Calculated properties

formula, space group, case, method, remark, E_f [eV]
La2Pt8P, Cm, "neutral La-on-Pt antisite (site 2 of 5), 33-atom cell, from the pure elements", PET-MAD-S 1.6 (machine-learned potential), -, 2.33
Hf3ZrC4, P4/mmm, "neutral C vacancy (next to 5 Hf and 1 Zr), 32-atom cell, from the pure elements", DFT-PBEsol, -, 1.41
Hf6PdIn2, "P-62m, hexagonal", "neutral interstitial H atom (H_i), 27 atoms per supercell, pure elements as reference", r²SCAN+SOC, doubtful: it includes the strain energy of another functional's geometry, -0.77
TiNbMo6, "Amm2, orthorhombic", "neutral Mo monovacancy (V_Mo) (site 4 of 4), 32 atoms per supercell, pure elements as reference", PET-OMat-S (machine-learned potential), -, 2.98